m-ZrO₂, N_O–N_O complex, charge +4, at a 3-fold site of O, C1 symmetry, local vibrational mode: the only one, mainly a stretch of N-N by RPBE at r²SCAN's lattice (remark: its lab check passed, but had no case like this) → ω_harm 2171 cm^-1
Co (P6₃/mmc, #194), brittle cleavage along a (0001) sheet of Re solutes occupying Co lattice sites, Re coverage 4.78 atoms nm⁻² or 1 per 4 primitive 1×1 cells, no net cell charge, cleavage through a 1.98 Å interlayer gap by r²SCAN on rescaled PBEsol geometries (remark: the same calculation in PBEsol missed its lab check) → change in relaxed ideal work of fracture per Re atom (energy at the new surface minus that in the bulk, negative if embrittling) 0.30 eV, relative change in relaxed work of separation with respect to the pure crystal 5.3 %
gaseous NtBu, name: tert-butylnitrene by ωB97M-V//ωB97X-D3(BJ) → adiabatic electron affinity 0.28 eV
Ta(HF)NF₂* → TaNF₂* + HF* on TaN(10-11) (ε phase, N-term.) by harmonic transition-state theory on r²SCAN+rVV10//rev-vdW-DF2 (remark: the same calculation in rev-vdW-DF2 missed its lab check on barriers; freeing the products takes more than this barrier; a reactant or product has no intact minimum; further bonds break past the saddle) → log10(k_f/s⁻¹) at 200 °C 11.7, log10(k_f/s⁻¹) at 300 °C 11.9, log10(k_f/s⁻¹) at 400 °C 12.1